Computed values

When an O atom (bonded to 1 In, 1 Ga and 1 Zn; 3.12 Å from the defect) at an O vacancy holding one H (charge -1; as H on metal; the missing O was bonded to 1 In and 3 Zn; nearest metals Zn at 1.7 Å, In at 2.0 Å, Zn at 2.3 Å, Zn at 3.1 Å and Zn at 3.2 Å) in amorphous InGaZnO4 of low density (4.75 g/cm³) is calculated with LAK on r²SCAN geometries (remark: such values missed their lab check; a learned potential made the glass; it may ionize in a larger cell; metals trap two of the electrons, and in HSE06 such forms are almost never as stable as charge +1), the ¹⁷O NMR quadrupolar coupling parameter C_Q is 4.30 MHz.
We ran HSE06 on r²SCAN geometries on an O atom (neighbours Zn at 1.97 Å (which has 4 O), Zn at 1.98 Å (4 O), Zn at 2.00 Å (3 O), In at 2.14 Å (5 O); 3.66 Å from the defect) at an O vacancy (charge 0; the missing O was bonded to 1 In and 3 Zn; nearest metals Zn at 1.6 Å, Zn at 1.7 Å, In at 2.2 Å, Zn at 2.6 Å and Zn at 3.1 Å) in amorphous In-Zn oxide (In:Zn = 1:5) (remark: such values missed their lab check; a learned potential made the glass) and found that its ¹⁷O NMR quadrupolar coupling parameter C_Q is -3.21 MHz and its quadrupolar asymmetry parameter ηQ is 0.55.
When an O atom (bonded to 1 In, 1 Ga and 1 Zn; 3.91 Å from the defect) at an O vacancy holding one H (charge +1; as H on metal; the missing O was bonded to 2 In and 2 Ga; nearest metals Ga at 1.8 Å, Ga at 2.1 Å, In at 2.5 Å, In at 2.5 Å and Zn at 3.2 Å) in a-In–Ga–Zn–O with cation ratio In:Ga:Zn = 4:2:3 is calculated with r2SCAN meta-GGA (remark: such values missed their lab check; a learned potential made the glass), the ¹⁷O NMR quadrupolar coupling parameter C_Q is 5.78 MHz and the quadrupolar asymmetry parameter ηQ is 0.49.
When an O atom (bonded to 1 In and 2 Ga at 1.81 to 2.19 Å) in amorphous In-Ga oxide (In:Ga = 1:1) (defect-free, quenched sample 3) is calculated with r2SCAN meta-GGA (remark: such values missed their lab check; a learned potential made the glass), the ¹⁷O NMR quadrupolar coupling parameter C_Q is 5.16 MHz and the quadrupolar asymmetry parameter ηQ is 0.46.
When an O atom (bonded to 2 In and 2 Zn; 3.56 Å from the defect) at an O vacancy (charge +2; the missing O was bonded to 3 In and 1 Zn; nearest metals In at 2.3 Å, In at 2.7 Å, Zn at 2.7 Å, In at 2.8 Å and In at 3.4 Å) in a-In–Ga–Zn–O with cation ratio In:Ga:Zn = 5:1:3 is calculated with r2SCAN meta-GGA (remark: such values missed their lab check; a learned potential made the glass; includes a lasting rearrangement of the glass), the ¹⁷O NMR quadrupolar coupling parameter C_Q is -2.20 MHz and the quadrupolar asymmetry parameter ηQ is 0.71.
We ran LAK on r²SCAN geometries on an O atom (bonded to 3 In; 3.75 Å from the defect) at interstitial H (charge -1; as H on metal; nearest metals In at 1.8 Å, In at 1.9 Å, In at 2.8 Å, In at 2.9 Å and In at 3.5 Å) in amorphous-phase In2O3 (remark: such values missed their lab check; a learned potential made the glass; usually not the lowest form at this charge) and found that its ¹⁷O NMR quadrupolar coupling parameter C_Q is 4.17 MHz.
We ran LAK on r²SCAN geometries on an O atom (bonded to 1 Ga and 2 Zn at 1.80 to 1.91 Å) in amorphous In-Ga-Zn oxide (In:Ga:Zn = 1:3:6) (defect-free, quenched sample 3) (remark: such values missed their lab check; a learned potential made the glass) and found that its ¹⁷O NMR quadrupolar coupling parameter C_Q is 3.55 MHz.
When an O atom (bonded to 3 In and 1 Ga; 2.60 Å from the defect) at an O vacancy holding two H (charge +2; as one H on metal and a hydroxyl; the missing O was bonded to 3 In and 1 Zn; nearest metals Zn at 1.8 Å, In at 2.1 Å, In at 2.4 Å, In at 2.4 Å and Ga at 3.8 Å) in a-In–Ga–Zn–O with cation ratio In:Ga:Zn = 2:1:1 is calculated with LAK on r²SCAN geometries (remark: such values missed their lab check; a learned potential made the glass), the ¹⁷O NMR quadrupolar coupling parameter C_Q is 2.31 MHz.
We ran r2SCAN meta-GGA on an O atom (bonded to 3 In at 2.07 to 2.14 Å) in amorphous In-Ga-O with In:Ga = 3:1 (no defects, quench #3) (remark: such values missed their lab check; a learned potential made the glass) and found that its ¹⁷O NMR quadrupolar coupling parameter C_Q is 4.20 MHz and its quadrupolar asymmetry parameter ηQ is 0.45.
When an O atom (bonded to 2 In and 1 Ga; 2.96 Å from the defect) at an O vacancy holding one H (charge -1; as H on metal; the missing O was bonded to 2 In and 1 Ga; nearest metals Ga at 2.0 Å, In at 2.7 Å, In at 3.0 Å, In at 3.1 Å and In at 3.4 Å) in a-In–Ga–Zn–O with cation ratio In:Ga:Zn = 10:1:1 is calculated with HSE06 on r²SCAN geometries (remark: such values missed their lab check; a learned potential made the glass; it may ionize in a larger cell; metals trap two of the electrons, and in HSE06 such forms are almost never as stable as charge +1; includes a lasting rearrangement of the glass), the ¹⁷O NMR quadrupolar coupling parameter C_Q is 5.33 MHz.
When an O atom (bonded to 1 Ga and 2 Zn at 1.83 to 1.93 Å) in amorphous Ga-Zn-O with Ga:Zn = 1:1 (no defects, quench #2) is calculated with HSE06 on r²SCAN geometries (remark: such values missed their lab check; a learned potential made the glass), the ¹⁷O NMR quadrupolar coupling parameter C_Q is 5.20 MHz.
We ran r2SCAN meta-GGA on an O atom (bonded to 1 In and 3 Zn; 2.66 Å from the defect) at an O vacancy holding one H (charge -1; as H on metal; the missing O was bonded to 1 In and 3 Zn; nearest metals Zn at 1.5 Å, Zn at 1.7 Å, Zn at 1.8 Å, Zn at 2.6 Å and Zn at 2.9 Å) in amorphous In-Zn-O with In:Zn = 1:3 (remark: such values missed their lab check; a learned potential made the glass; metals trap two of the electrons, and in HSE06 such forms are almost never as stable as charge +1) and found that its ¹⁷O NMR quadrupolar coupling parameter C_Q is -2.51 MHz and its quadrupolar asymmetry parameter ηQ is 0.80.
When an O atom (bonded to 3 In and 1 Ga at 1.97 to 2.25 Å) in a-In–Ga–Zn–O with cation ratio In:Ga:Zn = 2:2:1 (no defects, quench #8) is calculated with r²SCAN with semicore states (remark: such values missed their lab check; a learned potential made the glass), the ¹⁷O NMR quadrupolar coupling parameter C_Q is 1.09 MHz.
When an O atom (bonded to 2 In and 1 Ga; 2.14 Å from the defect) at interstitial H (charge -1; as a hydroxyl; nearest metals Ga at 2.3 Å, In at 2.5 Å, In at 2.5 Å, In at 2.8 Å and Ga at 2.9 Å) in a-In–Ga–Zn–O with cation ratio In:Ga:Zn = 3:1:1 is calculated with r2SCAN meta-GGA (remark: such values missed their lab check; a learned potential made the glass; it may ionize in a larger cell; metals trap two of the electrons, and in HSE06 such forms are almost never as stable as charge +1; includes a lasting rearrangement of the glass), the ¹⁷O NMR quadrupolar coupling parameter C_Q is 5.04 MHz and the quadrupolar asymmetry parameter ηQ is 0.58.
We ran HSE06 on r²SCAN geometries on an O atom (bonded to 4 Zn; 3.56 Å from the defect) at an O vacancy holding one H (charge +1; as H on metal; the missing O was bonded to 4 Zn; nearest metals Zn at 2.1 Å, Zn at 2.3 Å, Zn at 2.4 Å, Zn at 2.6 Å and Zn at 3.3 Å) in a-In–Ga–Zn–O with cation ratio In:Ga:Zn = 1:1:4 (remark: such values missed their lab check; a learned potential made the glass; includes a lasting rearrangement of the glass) and found that its ¹⁷O NMR quadrupolar coupling parameter C_Q is -2.19 MHz.
When an O atom (bonded to 2 In, 1 Ga and 1 Zn; 2.90 Å from the defect) (the higher in coupling of 2 such) at an O vacancy holding one H (charge +1; as H on metal; the missing O was bonded to 2 In and 2 Zn; nearest metals Zn at 1.8 Å, Zn at 1.9 Å, In at 2.2 Å, In at 2.6 Å and Ga at 3.4 Å) in amorphous In-Ga-Zn oxide (In:Ga:Zn = 2:1:2) is calculated with LAK on r²SCAN geometries (remark: such values missed their lab check; a learned potential made the glass), the ¹⁷O NMR quadrupolar coupling parameter C_Q is -1.65 MHz.